YScAl2N4 (R-3m) / r²SCAN / enthalpy of formation -1.61 eV atom⁻¹
ordered Ge0.5Si5.5C (No. 160), -1.2% biaxial strain in the (0001) plane / PET-OMat-S (machine-learned potential) / cell volume per atom 17.3 Å^3/atom
Rb2NaBiCl6 (P4/mmm), +2% biaxial strain in the (001) plane / LDA / calculated VBM–CBM gap 1.32 eV
In2AlP3 (indium aluminum phosphide) (No. 9) / PBEsol / direction-averaged hole mass m_h (harmonic mean) 0.272 mₑ